DFT results

time-dependent r²SCAN gives CsSiBS<sub>4</sub> (I-4) a main peak of electron energy loss by TDDFT of 20.6 eV.
an independent-particle absorption spectrum (r²SCAN, shifted to HSE06's gap) predicts that Cd<sub>2</sub>HfO<sub>4</sub> (Pnma) has a refractive index at 589 nm, if that lies below the direct gap of 2.15, a calculated height of the onset of absorption above the band gap of 0.83 eV, a birefringence at 589 nm of 0.076 and a refractive index at 589 nm of 2.15.
r²SCAN+rVV10 predicts that Zn<sub>3</sub>SiAs<sub>4</sub> (I-42m) has a calculated band gap of 0.00 eV.
r²SCAN's bands fitted to HSE06's (with spin-orbit coupling) gives AgInTe<sub>2</sub> (Pna2<sub>1</sub>) (temperature: 900, bands: hse06, carriers: holes, doping: 19) a band gap of the bands used, in HSE06 with spin-orbit coupling of 0.85 eV.
r²SCAN+U gives InMoO<sub>2</sub> (R-3m) a largest atomic moment of 1.73 μB, a magnetisation of 0.00 T, a size of the spin polarisation at Fermi level of 0.00 % and a lead of parallel spins over the best other order of -88 meV per magnetic atom.
r²SCAN predicts that perovskite LuGaO<sub>3</sub> has a shear modulus of 96 GPa and a Young's modulus of 249 GPa.
r²SCAN predicts that PdBr<sub>2</sub> (R-3) has a shear modulus of 4 GPa and a Young's modulus of 11 GPa.
r²SCAN gives Si<sub>2</sub>B<sub>3</sub>O<sub>7</sub>N (R32) an energy of formation of -2.51 eV/atom.
r²SCAN, for the best-conducting or the mean polarisation predicts that CdB<sub>4</sub>N<sub>4</sub> (P-6m2) has a photon energy at which transitions between bands give an ε2 of 1 for the best-conducting or the mean polarisation of 1.31 eV and an energy of the lowest plasmon for the best-conducting or the mean polarisation of 1.21 eV.
r²SCAN+rVV10 gives LiGa3SnP4 (P3m1) a net moment of 0.00 μB/atom.
r²SCAN+rVV10 gives WAs<sub>2</sub>Te<sub>2</sub> (P3m1) a density of 7.54 g/cm³, an energy above competing phases of 28 meV/atom and a cohesive energy of 3.95 eV/atom.
r²SCAN predicts that Sr3MoO6 (P21/c) has a lattice thermal conductivity in its best direction at 300 K by the Boltzmann equation in r2SCAN of 1.79 W/(m K).
strained cells' levels (r²SCAN, without spin-orbit coupling) gives SrPb3Se4 (Pm-3m) (temperature: 900, bands: hse06, carriers: electrons, doping: 19) an electrons' deformation potential of 1.0 eV.
r²SCAN predicts that In<sub>3</sub>O<sub>4</sub> (Fd-3m) has an energy of formation of -1.65 eV/atom.
r²SCAN predicts that Ag<sub>2</sub>Zn<sub>2</sub>GeSiTe<sub>6</sub> (P1) has a shear modulus of 12 GPa and a Young's modulus of 31 GPa.
r²SCAN+rVV10 predicts that Ta<sub>2</sub>W<sub>3</sub>Ge<sub>2</sub>Si<sub>8</sub> (P4/nmm) has a shear modulus of 182 GPa and a Young's modulus of 425 GPa.
r²SCAN predicts that the (10-11) surface of Fe10Co3Si11 (P3) has a surface energy of 2.08 J/m2.
HSE06+D3 predicts that Ga<sub>5</sub>As<sub>5</sub>H<sub>5</sub>I<sub>2</sub>BrCl<sub>2</sub> (Pmn2<sub>1</sub>) has a volume of 22.6 Å³/atom.
Boltzmann equation in r²SCAN+U gives CrBO3 (R-3c) (temperature: 300, grain: 20) a mean width of the phonons, as a share of their frequency, at 300 K by the Boltzmann equation in r2SCAN+U of 0.53 % and a share of the lattice thermal conductivity that is tunnelling between modes at 300 K by the Boltzmann equation in r2SCAN+U of 0.71 %.
r²SCAN gives TmFe4Si2 (Pnnm) (remark: 4f levels left out) a calculated band gap of 0.00 eV.
r²SCAN+D4 gives Hf<sub>2</sub>TeO<sub>6</sub> (P2<sub>1</sub>/c) a volume of 12.7 Å³/atom.
r²SCAN+rVV10 predicts that NaBr<sub>2</sub>Cl (Pnma) has a calculated band gap of 1.59 eV.
r²SCAN+D4 gives Lu2Hg9Ge4F24 (P-1) (wavelength: 633, thickness: 10) a least plasma energy over polarisations of 0.00 eV, a ratio of the second-greatest to the greatest of the three principal plasma energies of 1, a width of the clear window above the lowest plasmon of 3.22 eV, a reflectance at 633 nm of 50 %, a plasmonic quality −ε1/ε2 at 633 nm of 1.02 and a lightness L* of 75.
r²SCAN predicts that Li<sub>3</sub>Mo<sub>2</sub>N<sub>4</sub> (P-6m2) has a bulk modulus of 146 GPa.